Simulation summary

According to HSE06 (partly with r²SCAN force constants) + T-matrix and Boltzmann transport, an Y dopant on a B site in c-boron monoarsenide (charge state 0, off-center Y resembling a vacancy-interstitial pair, defect density 1e20 cm⁻³) (remark: the same calculation in r2SCAN missed its lab check; from a small supercell, whose images affect the defect strongly) has a mean phonon-defect scattering rate (1.5 THz) of 1.5 ns⁻¹, a mean phonon-defect scattering rate (2 THz) of 8.3 ns⁻¹, a mean phonon-defect scattering rate (3 THz) of 140 ns⁻¹, a mean phonon-defect scattering rate (4 THz) of 130 ns⁻¹, a mean phonon-defect scattering rate (6 THz) of 99 ns⁻¹ and a mean phonon-defect scattering rate (8 THz) of 100 ns⁻¹. According to HSE06 (partly with r²SCAN force constants) + T-matrix and Boltzmann transport, a Cl dopant on an As site in InAs (indium monoarsenide) (defects of charge +2 at 1 × 10²⁰ cm⁻³, no scattering by free electrons or holes) (remark: the same calculation in r2SCAN missed its lab check on dopants that give free carriers; the defect's scattering is probably a little low) has a mean phonon-defect scattering rate (0.5 THz) of 0.52 ns⁻¹, a mean phonon-defect scattering rate (1 THz) of 36 ns⁻¹, a mean phonon-defect scattering rate (1.5 THz) of 43 ns⁻¹ and a mean phonon-defect scattering rate (2 THz) of 54 ns⁻¹. According to r²SCAN + T-matrix and Boltzmann transport, an Er dopant on an Al site in AlN (aluminium nitride) (N_defect = 1E+20 cm-3, zero defect charge) (remark: this method missed its lab check) has a mean phonon-defect scattering rate (2 THz) of 12 ns⁻¹, a mean phonon-defect scattering rate (3 THz) of 640 ns⁻¹, a mean phonon-defect scattering rate (4 THz) of 210 ns⁻¹, a mean phonon-defect scattering rate (6 THz) of 82 ns⁻¹, a mean phonon-defect scattering rate (8 THz) of 88 ns⁻¹ and a mean phonon-defect scattering rate (12 THz) of 82 ns⁻¹. According to r²SCAN + T-matrix and Boltzmann transport, interstitial W in diamond cubic Si (space group Fd-3m) (neutral, 1e20 defects/cm³) (remark: this method missed its lab check) has a mean phonon-defect scattering rate (1 THz) of 1.3 ns⁻¹, a mean phonon-defect scattering rate (1.5 THz) of 8.9 ns⁻¹, a mean phonon-defect scattering rate (2 THz) of 42 ns⁻¹, a mean phonon-defect scattering rate (3 THz) of 290 ns⁻¹, a mean phonon-defect scattering rate (4 THz) of 230 ns⁻¹ and a mean phonon-defect scattering rate (6 THz) of 200 ns⁻¹. At the r²SCAN + T-matrix and Boltzmann transport level, a substitutional Ca impurity in Ge (germanium) (charge state -2, off-site Ca (interstitial–vacancy-like), free-carrier scattering neglected, defect concentration 1×10²⁰ cm⁻³) (remark: this method missed its lab check on dopants that give free carriers) shows a mean phonon-defect scattering rate (0.5 THz) of 0.24 ns⁻¹, a mean phonon-defect scattering rate (1 THz) of 5.2 ns⁻¹, a mean phonon-defect scattering rate (1.5 THz) of 150 ns⁻¹, a mean phonon-defect scattering rate (2 THz) of 130 ns⁻¹, a mean phonon-defect scattering rate (3 THz) of 100 ns⁻¹ and a mean phonon-defect scattering rate (4 THz) of 75 ns⁻¹. According to r²SCAN + T-matrix and Boltzmann transport, an As dopant on a N site in beta-trisilicon tetranitride (defect conc. 1E20/cm3, N site (Wyckoff 6h), net charge +2, interstitial-like As next to the vacated site, excl. carrier scattering of phonons) (remark: this method missed its lab check on dopants that give free carriers; the defect's scattering is probably a little low; this method makes the pure crystal's conductivity far too high) has a mean phonon-defect scattering rate (2 THz) of 12 ns⁻¹, a mean phonon-defect scattering rate (3 THz) of 290 ns⁻¹, a mean phonon-defect scattering rate (4 THz) of 380 ns⁻¹, a mean phonon-defect scattering rate (6 THz) of 210 ns⁻¹, a mean phonon-defect scattering rate (8 THz) of 180 ns⁻¹ and a mean phonon-defect scattering rate (12 THz) of 190 ns⁻¹. According to r²SCAN + T-matrix and Boltzmann transport, Fe on C's site in 3C-SiC (space group F-43m) (charge +1, 1 unpaired electron, Fe relaxed off the site, like an interstitial beside a vacancy, no free-carrier scattering, 1e20 defects/cm³) (remark: this method missed its lab check on dopants that give free carriers; the defect's scattering is probably a little low; leaves out scattering by the defect's spin or reorientation) has a mean phonon-defect scattering rate (2 THz) of 0.95 ns⁻¹, a mean phonon-defect scattering rate (3 THz) of 13 ns⁻¹, a mean phonon-defect scattering rate (4 THz) of 240 ns⁻¹, a mean phonon-defect scattering rate (6 THz) of 180 ns⁻¹, a mean phonon-defect scattering rate (8 THz) of 160 ns⁻¹ and a mean phonon-defect scattering rate (12 THz) of 140 ns⁻¹. According to PBEsol (partly with r²SCAN force constants) + T-matrix and Boltzmann transport, Ca on Sn's site in rutile SnO2 (space group P42/mnm) (charge -2, no free-carrier scattering, 1e20 defects/cm³) (remark: the same calculation in r2SCAN missed its lab check on dopants that give free carriers; the defect's scattering is probably a little low) has a mean phonon-defect scattering rate (1.5 THz) of 0.99 ns⁻¹, a mean phonon-defect scattering rate (2 THz) of 2.9 ns⁻¹, a mean phonon-defect scattering rate (3 THz) of 43 ns⁻¹, a mean phonon-defect scattering rate (4 THz) of 60 ns⁻¹, a mean phonon-defect scattering rate (6 THz) of 120 ns⁻¹ and a mean phonon-defect scattering rate (8 THz) of 83 ns⁻¹. According to PBEsol (partly with r²SCAN force constants) + T-matrix and Boltzmann transport, a substitutional H impurity in cubic diamond (carbon) (Q = -1 e, N_unpaired = 2, off-site relaxation of H, free-carrier scattering omitted, N_defect = 1 x 10^20 cm^-3) (remark: the same calculation in r2SCAN missed its lab check on dopants that give free carriers; leaves out scattering by the defect's spin or reorientation; from a small supercell, whose images affect the defect strongly) has a mean phonon-defect scattering rate (4 THz) of 0.37 ns⁻¹, a mean phonon-defect scattering rate (6 THz) of 2.0 ns⁻¹, a mean phonon-defect scattering rate (8 THz) of 6.7 ns⁻¹, a mean phonon-defect scattering rate (12 THz) of 46 ns⁻¹, a mean phonon-defect scattering rate (16 THz) of 150 ns⁻¹ and a mean phonon-defect scattering rate (24 THz) of 100 ns⁻¹. According to r²SCAN + T-matrix and Boltzmann transport, a C dopant on an Al site in AlAs (aluminium arsenide) (neutral charge state, 1 unpaired electron, defect concentration 1 × 10²⁰ cm⁻³) (remark: this method missed its lab check; leaves out scattering by the defect's spin or reorientation; the change in the bonds probably reaches beyond the atoms calculated) has a mean phonon-defect scattering rate (0.5 THz) of 0.019 ns⁻¹, a mean phonon-defect scattering rate (1 THz) of 0.32 ns⁻¹, a mean phonon-defect scattering rate (1.5 THz) of 1.8 ns⁻¹, a mean phonon-defect scattering rate (2 THz) of 7.3 ns⁻¹, a mean phonon-defect scattering rate (3 THz) of 33 ns⁻¹ and a mean phonon-defect scattering rate (4 THz) of 24 ns⁻¹. At the HSE06 (partly with r²SCAN force constants) + T-matrix and Boltzmann transport level, an As dopant on a Ga site in ZnInGaO4 (IGZO) (space group R3m) (ordered host, 1×10²⁰ defects per cm³ in charge state 0) (remark: the same calculation in r2SCAN missed its lab check; the real, disordered material conducts heat much less well) shows a mean phonon-defect scattering rate (0.5 THz) of 0.065 ns⁻¹, a mean phonon-defect scattering rate (1 THz) of 1.4 ns⁻¹, a mean phonon-defect scattering rate (1.5 THz) of 16 ns⁻¹, a mean phonon-defect scattering rate (2 THz) of 170 ns⁻¹, a mean phonon-defect scattering rate (3 THz) of 59 ns⁻¹ and a mean phonon-defect scattering rate (4 THz) of 65 ns⁻¹. According to HSE06 (partly with r²SCAN force constants) + T-matrix and Boltzmann transport, Nb on Ga's site in β-Ga2O3 (space group C2/m) (octahedral Ga site, charge +2, no free-carrier scattering, 1e20 defects/cm³) (remark: the same calculation in r2SCAN missed its lab check on dopants that give free carriers; the defect's scattering is probably a little low) has a mean phonon-defect scattering rate (1.5 THz) of 5.7 ns⁻¹, a mean phonon-defect scattering rate (2 THz) of 33 ns⁻¹, a mean phonon-defect scattering rate (3 THz) of 140 ns⁻¹, a mean phonon-defect scattering rate (4 THz) of 98 ns⁻¹ and a mean phonon-defect scattering rate (6 THz) of 78 ns⁻¹. According to HSE06 (partly with r²SCAN force constants) + T-matrix and Boltzmann transport, a F dopant on an O site in ZnO (zinc monoxide) (defects of charge +1 at 1 × 10²⁰ cm⁻³, no scattering by free electrons or holes) (remark: the same calculation in r2SCAN missed its lab check on dopants that give free carriers; the defect's scattering is probably a little low) has a mean phonon-defect scattering rate (1.5 THz) of 0.48 ns⁻¹, a mean phonon-defect scattering rate (2 THz) of 2.6 ns⁻¹, a mean phonon-defect scattering rate (3 THz) of 37 ns⁻¹ and a mean phonon-defect scattering rate (4 THz) of 32 ns⁻¹. According to HSE06 (partly with r²SCAN force constants) + T-matrix and Boltzmann transport, Ta on In's site in zinc-blende InP (space group F-43m) (neutral, 2 unpaired electrons, 1e20 defects/cm³) (remark: the same calculation in r2SCAN missed its lab check; leaves out scattering by the defect's spin or reorientation; from a small supercell, whose images affect the defect strongly) has a mean phonon-defect scattering rate (0.5 THz) of 0.027 ns⁻¹, a mean phonon-defect scattering rate (1 THz) of 0.49 ns⁻¹, a mean phonon-defect scattering rate (1.5 THz) of 3.3 ns⁻¹, a mean phonon-defect scattering rate (2 THz) of 13 ns⁻¹ and a mean phonon-defect scattering rate (3 THz) of 14 ns⁻¹. At the HSE06 (partly with r²SCAN force constants) + T-matrix and Boltzmann transport level, a B dopant on a Ga site in GaSb (gallium(III) antimonide) (N_defect = 1E+20 cm-3, zero defect charge) (remark: the same calculation in r2SCAN missed its lab check) shows a mean phonon-defect scattering rate (0.5 THz) of 0.034 ns⁻¹, a mean phonon-defect scattering rate (1 THz) of 0.74 ns⁻¹, a mean phonon-defect scattering rate (1.5 THz) of 12 ns⁻¹, a mean phonon-defect scattering rate (2 THz) of 51 ns⁻¹ and a mean phonon-defect scattering rate (3 THz) of 61 ns⁻¹. According to HSE06 (partly with r²SCAN force constants) + T-matrix and Boltzmann transport, an Ag dopant on a Mg site in MgO (magnesium monoxide) (defects of charge -1 at 1 × 10²⁰ cm⁻³, no scattering by free electrons or holes) (remark: the same calculation in r2SCAN missed its lab check on dopants that give free carriers; the defect's scattering is probably a little low) has a mean phonon-defect scattering rate (2 THz) of 3.1 ns⁻¹, a mean phonon-defect scattering rate (3 THz) of 210 ns⁻¹, a mean phonon-defect scattering rate (4 THz) of 100 ns⁻¹, a mean phonon-defect scattering rate (6 THz) of 41 ns⁻¹, a mean phonon-defect scattering rate (8 THz) of 87 ns⁻¹ and a mean phonon-defect scattering rate (12 THz) of 180 ns⁻¹. At the r²SCAN + T-matrix and Boltzmann transport level, interstitial H in BN (space group F-43m) (charge +1, no free-carrier scattering, 1e20 defects/cm³) (remark: this method missed its lab check on dopants that give free carriers; the defect's scattering is probably a little low; rough, as an atom is too loosely held to be harmonic) shows a mean phonon-defect scattering rate (3 THz) of 0.20 ns⁻¹, a mean phonon-defect scattering rate (4 THz) of 0.74 ns⁻¹, a mean phonon-defect scattering rate (6 THz) of 6.3 ns⁻¹, a mean phonon-defect scattering rate (8 THz) of 62 ns⁻¹, a mean phonon-defect scattering rate (12 THz) of 110 ns⁻¹ and a mean phonon-defect scattering rate (16 THz) of 55 ns⁻¹. According to r²SCAN + T-matrix and Boltzmann transport, a N dopant on an O site in cubic diindium trioxide (Q = +3 e, N_unpaired = 2, off-site relaxation of N, free-carrier scattering omitted, N_defect = 1 x 10^20 cm^-3) (remark: this method missed its lab check on dopants that give free carriers; the defect's scattering is probably a little low; leaves out scattering by the defect's spin or reorientation; rough, as an atom is too loosely held to be harmonic) has a mean phonon-defect scattering rate (0.5 THz) of 0.63 ns⁻¹, a mean phonon-defect scattering rate (1 THz) of 18 ns⁻¹, a mean phonon-defect scattering rate (1.5 THz) of 140 ns⁻¹, a mean phonon-defect scattering rate (2 THz) of 79 ns⁻¹, a mean phonon-defect scattering rate (3 THz) of 110 ns⁻¹ and a mean phonon-defect scattering rate (4 THz) of 110 ns⁻¹. At the HSE06 (partly with r²SCAN force constants) + T-matrix and Boltzmann transport level, a Sn dopant on a Zr site in monoclinic zirconium(IV) oxide (space group P21/c) (N_defect = 1E+20 cm-3, zero defect charge) (remark: the same calculation in r2SCAN missed its lab check; the host's anharmonic force constants fit less well than usual) shows a mean phonon-defect scattering rate (1.5 THz) of 1.6 ns⁻¹, a mean phonon-defect scattering rate (2 THz) of 7.0 ns⁻¹, a mean phonon-defect scattering rate (3 THz) of 62 ns⁻¹, a mean phonon-defect scattering rate (4 THz) of 40 ns⁻¹, a mean phonon-defect scattering rate (6 THz) of 24 ns⁻¹ and a mean phonon-defect scattering rate (8 THz) of 40 ns⁻¹. According to HSE06 (partly with r²SCAN force constants) + T-matrix and Boltzmann transport, a Mg dopant on a Si site in zinc-blende GeSi (ordered structure, -2 charge state, defect concentration 1×10²⁰ cm⁻³, electron-phonon scattering neglected) (remark: the same calculation in r2SCAN missed its lab check on dopants that give free carriers; the change in the bonds probably reaches beyond the atoms calculated; the real, disordered material conducts heat much less well) has a mean phonon-defect scattering rate (0.5 THz) of 0.028 ns⁻¹, a mean phonon-defect scattering rate (1 THz) of 0.51 ns⁻¹, a mean phonon-defect scattering rate (1.5 THz) of 3.5 ns⁻¹, a mean phonon-defect scattering rate (2 THz) of 32 ns⁻¹, a mean phonon-defect scattering rate (3 THz) of 130 ns⁻¹ and a mean phonon-defect scattering rate (4 THz) of 74 ns⁻¹. At the PBEsol (partly with r²SCAN force constants) + T-matrix and Boltzmann transport level, a Ca dopant on a Ga site in GaAs (gallium monoarsenide) (defects of charge -1 at 1 × 10²⁰ cm⁻³, no scattering by free electrons or holes) (remark: the same calculation in r2SCAN missed its lab check on dopants that give free carriers; the defect's scattering is probably a little low; from a small supercell, whose images affect the defect strongly) shows a mean phonon-defect scattering rate (0.5 THz) of 0.39 ns⁻¹, a mean phonon-defect scattering rate (1 THz) of 53 ns⁻¹, a mean phonon-defect scattering rate (1.5 THz) of 59 ns⁻¹, a mean phonon-defect scattering rate (2 THz) of 85 ns⁻¹, a mean phonon-defect scattering rate (3 THz) of 54 ns⁻¹ and a mean phonon-defect scattering rate (4 THz) of 6.7 ns⁻¹. According to HSE06 (partly with r²SCAN force constants) + T-matrix and Boltzmann transport, a W dopant on a Hf site in monoclinic hafnium(IV) oxide (defects of charge +2 at 1 × 10²⁰ cm⁻³, no scattering by free electrons or holes) (remark: the same calculation in r2SCAN missed its lab check on dopants that give free carriers; the defect's scattering is probably a little low; the change in the bonds probably reaches beyond the atoms calculated; the host's anharmonic force constants fit less well than usual) has a mean phonon-defect scattering rate (1.5 THz) of 0.92 ns⁻¹, a mean phonon-defect scattering rate (2 THz) of 3.8 ns⁻¹, a mean phonon-defect scattering rate (3 THz) of 27 ns⁻¹, a mean phonon-defect scattering rate (4 THz) of 40 ns⁻¹, a mean phonon-defect scattering rate (6 THz) of 59 ns⁻¹ and a mean phonon-defect scattering rate (8 THz) of 79 ns⁻¹. At the r²SCAN + T-matrix and Boltzmann transport level, a Ga dopant on an Al site in sapphire (aluminum(III) oxide) (q = -2, Ga relaxed off-site, no electron–phonon scattering, defect density 1e20 cm⁻³) (remark: this method missed its lab check on dopants that give free carriers; the defect's scattering is probably a little low) shows a mean phonon-defect scattering rate (2 THz) of 1.9 ns⁻¹, a mean phonon-defect scattering rate (3 THz) of 77 ns⁻¹, a mean phonon-defect scattering rate (4 THz) of 100 ns⁻¹, a mean phonon-defect scattering rate (6 THz) of 170 ns⁻¹, a mean phonon-defect scattering rate (8 THz) of 210 ns⁻¹ and a mean phonon-defect scattering rate (12 THz) of 240 ns⁻¹. According to PBEsol (partly with r²SCAN force constants) + T-matrix and Boltzmann transport, an Er dopant on a Ga site in GaN (gallium mononitride) (N_defect = 1E+20 cm-3, zero defect charge) (remark: the same calculation in r2SCAN missed its lab check; from a small supercell, whose images affect the defect strongly) has a mean phonon-defect scattering rate (1 THz) of 0.32 ns⁻¹, a mean phonon-defect scattering rate (1.5 THz) of 2.5 ns⁻¹, a mean phonon-defect scattering rate (2 THz) of 20 ns⁻¹, a mean phonon-defect scattering rate (3 THz) of 190 ns⁻¹, a mean phonon-defect scattering rate (4 THz) of 54 ns⁻¹ and a mean phonon-defect scattering rate (6 THz) of 36 ns⁻¹. According to PBEsol (partly with r²SCAN force constants) + T-matrix and Boltzmann transport, an O interstitial defect in GaP (gallium monophosphide) (defects of charge -2 at 1 × 10²⁰ cm⁻³, no scattering by free electrons or holes) (remark: the same calculation in r2SCAN missed its lab check on dopants that give free carriers; the defect's scattering is probably a little low) has a mean phonon-defect scattering rate (0.5 THz) of 0.029 ns⁻¹, a mean phonon-defect scattering rate (1 THz) of 0.54 ns⁻¹, a mean phonon-defect scattering rate (1.5 THz) of 4.0 ns⁻¹, a mean phonon-defect scattering rate (2 THz) of 32 ns⁻¹ and a mean phonon-defect scattering rate (3 THz) of 86 ns⁻¹. At the r²SCAN + T-matrix and Boltzmann transport level, an Y dopant on a B site in zinc-blende boron monophosphide (neutral charge state, relaxed off-site Y, defect density 1e20 cm^-3) (remark: this method missed its lab check) shows a mean phonon-defect scattering rate (1.5 THz) of 0.73 ns⁻¹, a mean phonon-defect scattering rate (2 THz) of 5.4 ns⁻¹, a mean phonon-defect scattering rate (3 THz) of 72 ns⁻¹, a mean phonon-defect scattering rate (4 THz) of 110 ns⁻¹, a mean phonon-defect scattering rate (6 THz) of 130 ns⁻¹ and a mean phonon-defect scattering rate (8 THz) of 170 ns⁻¹.